DFT results

PtReS3Se [P3m1] by PBE+D3(BJ) -> V/N 18.2 Å^3/atom